When a free-standing (-111) film of 5 cation layers cut from monoclinic (P21/c) ZrO2 (with 4 HF taken up on each face per 44 Å² cell) is calculated with r2SCAN+rVV10 (remark: not checked against measurements), the surface stress f along the 6.76 Å cell axis (f > 0 for tension) is -0.67 N/m, the surface stress component perpendicular to the 6.76 Å axis (positive in tension) is -0.39 N/m and the absolute shear surface stress along the 6.76 Å lattice vector is 0.65 N/m.